* elementary step SiH2Cl2* → SiHCl2* + H* on NiSi(111) (Ni/Si termination, CO precoverage 8.6 nm⁻²), in-plane cell area 1.16 nm²: rev-vdW-DF2 (remark: the barrier may be too high, as the path starts above the reactants' lowest state) stretched Si-H bond length in the TS geometry (bond breaking) 1.76 angstrom, rigid-slab imaginary frequency at the first-order saddle point, given as a positive number 115 cm^-1, net Bader charge of the adsorbate at the transition state -0.34 e, ZPE difference between transition state and initial state -0.08 eV
* elementary step SiH3N(CH3)2* → SiH2N(CH3)2* + H* on CoSi(100) (Co/Si termination, CH2CHCH2 precoverage 3.4 nm⁻²), in-plane cell area 1.17 nm²: rev-vdW-DF2 (remark: the barrier may be too high, as the path starts above the reactants' lowest state; the layer rearranges into a higher form than its reference, and a lower one may exist) stretched Si-H bond length in the TS geometry (bond breaking) 2.25 angstrom, rigid-slab imaginary frequency at the first-order saddle point, given as a positive number 404 cm^-1, net Bader charge of the adsorbate at the transition state -0.12 e, ZPE difference between transition state and initial state -0.01 eV
* the reaction SiH2I2* → SiHI2* + H* on Ni-terminated δ-Ni2Si(100) (axes b < a < c) precovered with 13.4 Si per nm², 1.05 nm² cell: rev-vdW-DF2 (remark: the surface itself rearranges) stretched Si-H bond length in the TS geometry (bond breaking) 1.70 angstrom, rigid-slab imaginary frequency at the first-order saddle point, given as a positive number 218 cm^-1, net Bader charge of the adsorbate at the transition state -0.29 e, ZPE difference between transition state and initial state -0.11 eV
* the reaction SiH4* → SiH3* + H* on Mo(321) precovered with 1.8 acac per nm², 1.67 nm² cell, acac: acetylacetonate: rev-vdW-DF2 (remark: the layer has a lower arrangement that the search missed) stretched Si-H bond length in the TS geometry (bond breaking) 1.97 angstrom, rigid-slab imaginary frequency at the first-order saddle point, given as a positive number 130 cm^-1, net Bader charge of the adsorbate at the transition state -0.88 e, ZPE difference between transition state and initial state -0.03 eV
* surface reaction SiH3N(CH3)2_ad → SiH2N(CH3)2_ad + H_ad on Si-terminated WSi2(112) (tetragonal phase) in the presence of 14.5 coadsorbed F per nm², in-plane cell area 1.24 nm²: rev-vdW-DF2 (remark: the layer has a lower arrangement that the search missed; the surface itself rearranges; the layer rearranges into a higher form than its reference, and a lower one may exist; may include a further rebuilding of the surface) stretched Si-H bond length in the TS geometry (bond breaking) 1.81 angstrom, rigid-slab imaginary frequency at the first-order saddle point, given as a positive number 765 cm^-1, net Bader charge of the adsorbate at the transition state -0.24 e, ZPE difference between transition state and initial state -0.11 eV